ZnY3 (#123), Cd(Zn) defect, 1 in every 8 substituted by LDA -> D(E) averaged from about 0.4 eV below to about 0.4 eV above EF 1.323 states/eV per atom
Zr3InC (Pm-3m), Nb substituting for Zr, 8.33% Nb by TM (remark: doubtful: the cells may differ in a second way, such as a distortion that only some of them made, so their differences needn't come from the stated change) -> D(E) averaged from about 0.4 eV below to about 0.4 eV above EF 0.566 states/eV per atom
AgAuBaGe2 (#119), neutral Au(i) defect, cell size N_atoms = 25 by HSE -> D(E) averaged from about 0.4 eV below to about 0.4 eV above EF 0.297 states/eV per atom
IrCu (Pmmn) by LDA -> D(E) averaged from about 0.4 eV below to about 0.4 eV above EF 0.868 states/eV per atom
AgPdSrGe2 (#119), Ga(Ge) defect, 1 in every 10 substituted by r²SCAN+D3(BJ) -> D(E) averaged from about 0.4 eV below to about 0.4 eV above EF 0.435 states/eV per atom
CaTiF6 (C2/m), (100) surface, 12.3 Å film by HSE -> ionisation energy 10.84 eV
ZnRh2La2 (#15), (001) surface plane, 3.8 Å thick film by optB88-vdW -> work function Φ 2.24 eV
Pt2YBaP2 (#164) by GGA-PBEsol -> single-crystal elastic constant C33 133.8 GPa, single-crystal elastic constant C44 39.75 GPa, Poisson's ratio (Voigt–Reuss–Hill average) 0.320, polycrystalline longitudinal sound velocity 4.308 km s⁻¹, polycrystalline transverse sound velocity 2.215 km s⁻¹, elastic-constant Debye temperature TD 267.9 K
SrCaAg (C2/m), (110) surface, 4.0 Å film by LDA -> work function Φ 1.72 eV
In2SeS (Pmn21), (110) surface, 7.6 Å film by HSE12 -> ionisation energy 6.17 eV
Fe2RhRuP4 (#6) by GGA-PBEsol -> total magnetic moment per atom 0.02 μB per atom
GaAu2Mn (#225), (110) surface plane, 4.5 Å thick film by optPBE-vdW (remark: doubtful: it includes the strain energy of another functional's geometry) -> surface energy γ 0.78 J/m^2
Cs2Se3 (#36) by PET-OMAD-S+D3(BJ) (machine-learned potential) -> formation energy from the elements -0.88 eV/atom
Hf2CSb (R-3m), (11-20) surface, 5.1 Å film by SOGGA (remark: doubtful: it includes the strain energy of another functional's geometry) -> surface energy γ 2.21 J/m^2
Bi3Mg4 (#220), neutral Bi(Mg) defect, cell size N_atoms = 28 by MGGAC -> D(E) averaged from about 0.4 eV below to about 0.4 eV above EF 0.455 states/eV per atom
Sn2Zn3CuPt (#194), Mg(Sn) defect, 1 in every 12 substituted by LDA -> D(E) averaged from about 0.4 eV below to about 0.4 eV above EF 0.257 states/eV per atom
In2AlAsSb2 (I-4m2), (100) surface, 8.8 Å film by HSE -> electron affinity (EA) 3.72 eV
Ga2Cu3Au6 (#2) by r²SCAN -> formation energy from the elements -0.08 eV/atom
ScZr5Ru4 (P4/mmm) by r²SCAN -> formation energy from the elements -0.54 eV/atom
Mg3La3Ir2Au (P-62m) by vdW-DF-cx (remark: doubtful: it includes the strain energy of another functional's geometry) -> formation energy from the elements -0.60 eV/atom
AlZn4Au5 (#123), Ni(Zn) defect (next to 1 Al, 8 Au and 5 Zn), 1 in every 16 substituted by r²SCAN -> ⟨d⟩ from the doped site to its 14 NNs 2.902 Å, volume change per atom -0.498 %
aluminum phosphide (#136), (001) surface plane, 7.8 Å thick film by r²SCAN -> ionisation energy 5.98 eV
Al4InAu3Ca2 (#115), neutral In(Ca) defect, cell size N_atoms = 30 by r²SCAN -> average outward breathing displacement of the defect's nearest neighbours 0.007 Å, greatest distance moved by any host atom 0.078 Å
CaNb6Sn6 (P6/mmm), Cd substituting for Sn (site 1 of 3), 1 in 12 by HSE -> D(E) averaged from about 0.4 eV below to about 0.4 eV above EF 0.465 states/eV per atom
Sn2Pd4Ca (#140), Cd(Pd) defect, 1 in every 16 substituted by GGA-PBEsol (remark: doubtful) -> substitution energy E_sub 0.87 eV
CrTaGe, (10-10) surface slab, slab thickness of about 12 Å, indexed in the ordered cell, Ta atoms nearest the surface replaced with W by r²SCAN (remark: doubtful) -> total magnetic moment per atom 0.23 μB per atom
Zn2GaPN4 (Pmn21) by LDA -> CBM effective mass 0.32 m0
Mg6ZnIn2 (P-62m), (10-10) surface, 14.0 Å film by PET-OMat-S (machine-learned potential) -> surface energy γ 0.59 J/m^2
AgNi2IrO6 (#146) by r²SCAN (remark: doubtful) -> formation energy from the elements -0.76 eV/atom
Au2Ag7Ga2 (C2/m), (110) surface, 9.3 Å film by r²SCAN -> D(E) averaged from about 0.2 eV below to about 0.2 eV above EF 0.325 states/eV per atom
In2PdLa2 (#12) by rev-vdW-DF2 -> D(E) averaged from about 0.2 eV below to about 0.2 eV above EF 0.817 states/eV per atom
BaCaSr2Cd4 (Pm) by GGA-PBEsol -> D(E) averaged from about 0.4 eV below to about 0.4 eV above EF 0.848 states/eV per atom, ΔH_mix relative to BaSrCd2 (R3m) and CaSrCd2 (R3m) 2.089 meV/atom